formula	symmetry	system	method	result
rhombohedral Cd7Se3Te4	No. 160	+1.2% shear strain between [1-100] and [0001]	DFT-PBEsol	energy difference ΔE with respect to the unstrained lattice 0.177 meV atom⁻¹; shear stress σ_s 0.150 GPa
trigonal PbSn2S3	No. 164	-1.5% uniaxial strain along [1-100]	DFT-PBEsol	energy difference ΔE with respect to the unstrained lattice 1.139 meV atom⁻¹; tension-positive uniaxial stress -0.922 GPa
monoclinic NaScAs2O7	No. 5	+1% biaxial strain in the (001) plane	PET-OMAD-S (machine-learned potential)	energy difference ΔE with respect to the unstrained lattice 1.054 meV atom⁻¹; average in-plane normal stress (+ tensile, − compressive) 1.201 GPa
rhombohedral Hg2Cd3Te5	No. 160	+1% biaxial strain in the (11-20) plane	Stillinger-Weber (force field)	energy difference ΔE with respect to the unstrained lattice 1.513 meV atom⁻¹; average in-plane normal stress (+ tensile, − compressive) 0.710 GPa
delafossite CuInO2	R-3m	+1.5% shear strain between [1-100] and [11-20]	DFT-PBEsol	energy difference ΔE with respect to the unstrained lattice 0.480 meV atom⁻¹; shear stress σ_s 0.752 GPa
monoclinic HfSn4S8Se2	No. 12	-3% biaxial strain in the (001) plane	rev-vdW-DF2	energy difference ΔE with respect to the unstrained lattice 11.98 meV atom⁻¹; average in-plane normal stress (+ tensile, − compressive) -2.781 GPa
hexagonal Mn2Ge	No. 194	-3% uniaxial strain along [0001]	PET-OMat-S (machine-learned potential)	energy difference ΔE with respect to the unstrained lattice 8.225 meV atom⁻¹; tension-positive uniaxial stress -7.284 GPa
orthorhombic MnCoNi14	No. 38	-3.6% uniaxial strain along [010]	PET-OMat-S (machine-learned potential)	energy difference ΔE with respect to the unstrained lattice 13.06 meV atom⁻¹; tension-positive uniaxial stress -11.27 GPa
trigonal WCrSi4C6	No. 156	+1.6% biaxial strain in the (0001) plane	SevenNet-l3i5 (machine-learned potential)	energy difference ΔE with respect to the unstrained lattice 6.349 meV atom⁻¹; average in-plane normal stress (+ tensile, − compressive) 5.670 GPa
orthorhombic BaLaCuS2Se	No. 63	-1.5% biaxial strain in the (100) plane	SevenNet-l3i5 (machine-learned potential)	energy difference ΔE with respect to the unstrained lattice 3.182 meV atom⁻¹; average in-plane normal stress (+ tensile, − compressive) -1.290 GPa
cubic LaAlF6	No. 225	+1% uniaxial strain along [110]	rSCAN	energy difference ΔE with respect to the unstrained lattice 0.152 meV atom⁻¹; tension-positive uniaxial stress 0.460 GPa
tetragonal YCr2Si2	No. 139	+2% biaxial strain in the (001) plane, other dimensions held	PET-OMat-S (machine-learned potential)	energy difference ΔE with respect to the unstrained lattice 8.073 meV atom⁻¹; average in-plane normal stress (+ tensile, − compressive) 3.828 GPa
orthorhombic Sn3GeO8	No. 71	-1.6% biaxial strain in the (001) plane	rigid-ion Morse (force field)	energy difference ΔE with respect to the unstrained lattice 10.70 meV atom⁻¹; average in-plane normal stress (+ tensile, − compressive) -9.800 GPa
cubic BaSrAgBi	No. 216	-1% biaxial strain in the (111) plane	DFT-r2SCAN	energy difference ΔE with respect to the unstrained lattice 1.394 meV atom⁻¹; average in-plane normal stress (+ tensile, − compressive) -0.577 GPa
rhombohedral ScHf2Fe9	No. 166	+3% biaxial strain in the (0001) plane	PET-OMat-S (machine-learned potential)	energy difference ΔE with respect to the unstrained lattice 18.51 meV atom⁻¹; average in-plane normal stress (+ tensile, − compressive) 7.123 GPa
hexagonal Cr2N	-	+3% uniaxial strain along [1-100]	PET-OMat-S (machine-learned potential)	energy difference ΔE with respect to the unstrained lattice 6.129 meV atom⁻¹; tension-positive uniaxial stress 6.697 GPa
inverse Heusler Ti2FeGa	-	+2.4% uniaxial strain along [111], other dimensions held	PET-OMat-S (machine-learned potential)	energy difference ΔE with respect to the unstrained lattice 5.109 meV atom⁻¹; tension-positive uniaxial stress 4.644 GPa
rhombohedral Fe7Cr6	No. 166	-1% biaxial strain in the (0001) plane	SevenNet-0 (machine-learned potential)	energy difference ΔE with respect to the unstrained lattice 2.580 meV atom⁻¹; average in-plane normal stress (+ tensile, − compressive) -3.772 GPa
trigonal HfSn2SSe5	No. 156	-0.75% uniaxial strain along [1-100]	PET-OMat-S+D3(BJ) (machine-learned potential)	energy difference ΔE with respect to the unstrained lattice 0.413 meV atom⁻¹; tension-positive uniaxial stress -0.719 GPa
monoclinic PdAu2F5	No. 12	+2% uniaxial strain along [100]	rev-vdW-DF2	energy difference ΔE with respect to the unstrained lattice 2.291 meV atom⁻¹; tension-positive uniaxial stress 2.142 GPa
monoclinic GaNbO4	No. 12	+0.75% uniaxial strain along [100]	DFT-PBEsol	energy difference ΔE with respect to the unstrained lattice 0.310 meV atom⁻¹; tension-positive uniaxial stress 1.237 GPa
tetragonal Co8Pt	No. 139	+0.5% uniaxial strain along [110]	MEAM (force field)	energy difference ΔE with respect to the unstrained lattice 0.154 meV atom⁻¹; tension-positive uniaxial stress 0.820 GPa
tetragonal GdCo2Ge2	No. 139	+3% shear strain between [001] and [100]	MACE-MPA-0 (machine-learned potential)	energy difference ΔE with respect to the unstrained lattice 3.640 meV atom⁻¹; shear stress σ_s 2.404 GPa
trigonal GeSn3S6Te2	No. 156	+2.25% shear strain between [11-20] and [1-100]	r²SCAN+D3(BJ)	energy difference ΔE with respect to the unstrained lattice 0.800 meV atom⁻¹; shear stress σ_s 0.548 GPa